DFT results

- CsRbHgGeSe4 in I222: LDA mean electron mass 0.45 electron masses
- cubic double perovskite strontium aluminum tantalate: SG4 volume 11.8 Å³ per atom
- TiMo3 in Fm-3m: r²SCAN+SOC energy of formation -0.11 eV per atom
- HfZrC in P3m1: WC density of states within about 0.2 eV of the Fermi level 0.690 states/eV per atom, mean Fermi velocity 3.017 10⁵ m/s
- trifluorosilane (SiHF3) in Cmc21, at a pressure of 3 GPa: rVV10 lowest optical phonon at the zone centre (negative if imaginary) 67.73 cm⁻¹
- dihafnium sulfide (Hf2S) in P63/mmc, +2.4% uniaxial deformation along [11-20]: HSE03 (remark: without LO-TO splitting) top optical phonon 320 cm⁻¹
- HfZrS2Te2 in P-3m1: LDA bulk modulus 41 GPa
- PtNiGe2Si2 in R-3m: AM05 density of states within about 0.2 eV of the Fermi level 0.334 states/eV per atom
- Ga2AlP2As in P-3m1, at a pressure of 6 GPa: HSE06 lowest optical phonon at the zone centre (negative if imaginary) 89.06 cm⁻¹
- Mg2PbGePAs3 in P1: HSE06 density 4.639 g/cm³, mean distance to the nearest neighbour 2.464 Å, lattice constant a 5.977 Å, lattice constant b 6.021 Å, lattice constant c 7.172 Å, mean distance from the Ge site to its 4 nearest neighbours 2.413 Å
- Mg6GeO8 in Fm-3m, at a pressure of 6 GPa: TPSS volume 9.7 Å³ per atom
- Ca2GaSi in Amm2: PBEsol energy of formation -0.55 eV per atom
- Sc2N in R-3m: r²SCAN+D3(BJ) density of states within about 0.2 eV of the Fermi level 0.757 states/eV per atom
- magnesiocoulsonite (MgV2O4): HSE06 (remark: not the ground state; doubtful: the run may have ended in a false, metastable or unconverged electronic or spin state) calculated band gap 0.00 eV
- HfTiGa2Sb2 in Imma: LDA density of states within about 0.4 eV of the Fermi level 0.750 states/eV per atom
- NbTa3Si2 in Fmm2: BEEF-vdW density of states within about 0.2 eV of the Fermi level 0.599 states/eV per atom